Computed values

Calculations on ordered Mg$_{0.8}$Zn$_{0.2}$Se$_{0.2}$Te$_{0.8}$ (I$\bar{4}$m2) with PET-OMAD-S (machine-learned potential) yield a ΔE$_{f}$ of -0.8 eV/atom.

Calculations on La$_{2}$Rh$_{4}$CoAs$_{3}$ (P$\bar{4}$m2) with MACE-MPA-0 (machine-learned potential) yield a ΔE$_{f}$ of -0.8 eV/atom.